Simulation summary

Calculations on V2Ni3Si (space group R-3m) (compare: mixture) with RPBE against the same mixture yield an energy in RPBE above the mixture of its competing phases of 37 meV per atom.